First-principles data

When the reaction [C5HF6O2]* + Mo(CO)6 → [C5HF6O2]Mo(CO)5* + CO at a full inhibitor layer of hexafluoroacetylacetone (enol) (bound by Hhfac → C5HO2F6* + ½ H2; 2.6 per nm²) on bare Mo(110) (1.54 nm² cell) is calculated with optB88-vdW//r²SCAN+rVV10 (remark: not checked against measurements), the adsorbed-product state energy with respect to the isolated reactants is 2.50 eV and the reaction energy from the separated reactants to the separated products is 2.51 eV.

When the reaction O-H* + SiMe3(NMe2) → O-SiMe3* + HNMe2 (SiMe3(NMe2) = (dimethylamino)trimethylsilane) on Si0.5Ge0.5(100), with OH on each dimer's Si and H on its Ge, on alternate sides of the row (1.22 nm² cell) is calculated with r²SCAN+rVV10 (remark: not checked against measurements; one random arrangement of the alloy), the adsorbed-product state energy with respect to the isolated reactants is -1.34 eV, the reaction energy from the separated reactants to the separated products is -1.01 eV and the gaseous product desorption energy is 0.32 eV.

We ran optB88-vdW//rev-vdW-DF2 on the reaction Al(N(CH3)2)2(Cp)* → Al(N(CH3)2)(Cp)* + N(CH3)2* on Al-terminated γ-TiAl(110) (remark: this method puts whole depositions too far uphill) and found that its energy of reaction with all species adsorbed separately is -0.29 eV.

We ran rev-vdW-DF2 on the surface reaction CH$_3$C(C)CC(CH$_3$)CHO(ads) + O(ads) → CH$_3$C(C)CC(CH$_3$)CO(ads) + OH(ads) on Ru(10$\bar{1}$1) (remark: not checked against measurements) and found that its energy of reaction with all species adsorbed separately is 0.09 eV.

We ran RPBE//rev-vdW-DF2 on the reaction CH2OH* → CHOH* + H* on N-terminated ε-TaN(10-11) (remark: not checked against measurements) and found that its energy of reaction with all species adsorbed separately is -0.53 eV.

We ran RPBE//rev-vdW-DF2 on the step c-[CH$_2$CH$_2$CHCHCH](ad) → CpH(ad) + H(ad) on the (111) facet of Rh (remark: not checked against measurements) and found that its energy of reaction with all species adsorbed separately is -0.24 eV.

We ran rev-vdW-DF2 on TiCl$_3$* → TiCl$_2$* + Cl* on the Si-terminated C54-TiSi$_2$(111) surface (remark: this method puts whole depositions too far uphill) and found that its energy of reaction with all species adsorbed separately is 0.05 eV.

We ran r²SCAN+rVV10 on the reaction Ru(tmm)(CO)3 → Ru(tmm)(CO)2* + CO (Ru(tmm)(CO)3 = tricarbonyl(trimethylenemethane)ruthenium) at a full inhibitor layer of HCOOH (bound by HCOOH + OH* → CHO2* + H2O; 1.4 per nm²), less one molecule per cell, on methylated amorphous SiO$_2$ as a model for SiOCH, with 2.8 Si–CH$_3$ nm⁻² and 1.4 OH nm⁻² (in-plane cell area 1.45 nm²) (remark: not checked against measurements; one patch of a glass that a learned potential made; the slab may have a lower form) and found that its adsorbed-product state energy with respect to the isolated reactants is 0.96 eV and its reaction energy from the separated reactants to the separated products is 1.18 eV.

We ran rev-vdW-DF2//r²SCAN+rVV10 on the reaction O-H* + HfCp2Me2 → O-Hf(C5H5)Me2* + CpH (HfCp2Me2 = bis(cyclopentadienyl)dimethylhafnium) on a-HfO$_2$ (6.7 OH/nm²) (in-plane cell area 1.19 nm²) (remark: not checked against measurements; one patch of a glass that a learned potential made) and found that its adsorbed-product state energy with respect to the isolated reactants is -0.74 eV, its reaction energy from the separated reactants to the separated products is -0.32 eV and its gaseous product desorption energy is 0.43 eV.

We ran RPBE//rev-vdW-DF2 on the reaction cyclo[CH2CH2CH2CH2CH2CH2]* → cyclo[CH2CH2CH2CH2CH2CH]* + H* on Al-terminated Al3Ti(110) (remark: not checked against measurements) and found that its energy of reaction with all species adsorbed separately is 0.92 eV.

We ran rev-vdW-DF2//r²SCAN+rVV10 on the reaction MoO2Br2 → MoO2Br2* (in which the surface's N-H bond parts) on AlN(0001) with 75% of the surface Al atoms bearing NH$_2$ and 25% bearing NH$_3$ (in-plane cell area 1.00 nm²) (remark: not checked against measurements; the polar slab has an unscreened field) and found that its ΔE$_{rxn}$ (separated reactants → adsorbed products, surface annealed) is -0.54 eV.

When the reaction Ir(EtCp)(cod)* → Ir(cyclo[CCH2CH2CHCHCH2CH2CH])(EtCp)* + H* on Ir(111) (cod: 1,5-cyclooctadiene) is calculated with rev-vdW-DF2 (remark: this method puts whole depositions too far uphill), the energy of reaction with all species adsorbed separately is -2.60 eV.